Computed values

single gas-phase pair of neutral S and Ag atoms, minimum-energy electronic state among those found by scalar-relativistic r2SCAN -> highest occupied orbital energy (0.25 Å apart) -7.77 eV, highest occupied orbital energy (0.3 Å apart) -6.66 eV, highest occupied orbital energy (0.35 Å apart) -6.74 eV, highest occupied orbital energy (0.4 Å apart) -3.57 eV, highest occupied orbital energy (0.45 Å apart) -3.44 eV, highest occupied orbital energy (0.5 Å apart) -2.92 eV
a-SiBCN containing 8 at.% H (Si₂₈B₂₄N₅₄C₈H₁₀ cell), one triplet O2 molecule, most stable site in a single supercell, center 2.66 Å from the nearest unperturbed host atom, shortest guest–host distance d(O–H) = 2.27 Å, static by r2SCAN+rVV10 (remark: the glass is a bond-switching model; the search can miss sites where the gas takes an electron or reacts; another electronic state may be lower; a lower site may be missing) -> Bader charge of the molecule -0.23 e, share of the free molecule's spin that stays on it 0.88, bond length in the molecule 1.250 Å, largest displacement of an atom of the glass 0.10 Å, strain energy of the glass 0.05 eV
gas-phase ion-pair formation e⁻ + SeCl(OiPr) → SeCl⁻ + OiPr⁺ (rearranged) + e⁻ by r2SCAN-D4//ωB97X-D3(BJ) (remark: not checked against measurements) -> thermochemical threshold energy at 0 K 5.63 eV
polar orthorhombic (Pca21) Hf0.5Zr0.5O2 with Ba on 3.12% of the cation sites and compensating vacancies on 1.56% of the O sites, (111) film at 0% biaxial strain, one quasi-random Zr16Hf15BaO63 cell, single domain, axis 1 the long one and 3 along the polarization as counted from fluorite by r2SCAN+rVV10 -> clamped-ion piezoelectric constant e33 0.60 C/m², internal-strain part of the piezoelectric constant e33 -2.14 C/m², clamped-ion elastic constant C33 423 GPa
the gas-phase ion-pair formation e⁻ + iPrCpH → iPrCp⁺ (rearranged) + H⁻ + e⁻, parent molecule: 1-isopropylcyclopentadiene by B2GP-PLYP-D3(BJ)//ωB97X-D3(BJ) (remark: not checked against measurements) -> thermochemical threshold energy at 0 K 9.86 eV
(101) surface of α-cristobalite SiO₂ with a single-silanol density of 4.9 nm⁻², O atom (in a molecule with no bond to the surface; bonded to C; accepting 2 H bonds from O) of intact adsorbed MeCHO, coverage 0.61 × 10¹⁴ cm⁻² by r2SCAN ΔSCF on r2SCAN+rVV10 geometries (remark: its lab check passed, but had no case like this; at best metastable, as a reacted form is lower; less sure, as electrons probably drifted into a level that the hole pulls down) -> core-level O 1s binding energy (from the vacuum level of the adsorbate-free surface, calibrated to one measured line) 538.90 eV, core-level O 1s binding-energy shift (relative to the substrate's own line) 0.93 eV, final-state (screening) part of the O 1s shift (relative to the substrate's own line) 0.08 eV
a-InGaZnO₄ at a low density of 5.53 g/cm³, Ga atom (bonded to 4 O; 3.47 Å from the defect) at interstitial H (charge -1; as H on metal; nearest metals Ga at 1.7 Å, Ga at 2.0 Å, Zn at 2.9 Å, Ga at 2.9 Å and Ga at 3.4 Å) by LAK on r2SCAN geometries (remark: such values missed their lab check; a learned potential made the glass; usually not the lowest form at this charge; includes a lasting rearrangement of the glass) -> quadrupole coupling C_Q of ⁷¹Ga 8.6 MHz
vacuum-separated HfO₂ (011) slab containing 8 cation planes and constructed from the non-centrosymmetric orthorhombic structure (space group Pca2_1), polar axis [001], H₂O-covered surfaces (3 H₂O/37 Å² each) by r2SCAN on r2SCAN+rVV10 geometries (remark: not checked against measurements; includes the effect of the field from its faces' net charge) -> excess energy per surface area (mean of both faces, relative to the crystal and free H2O at 0 K) 0.008 J/m², energy relative to the bulk monoclinic (P21/c) phase and free H2O at 0 K 64.0 meV per cation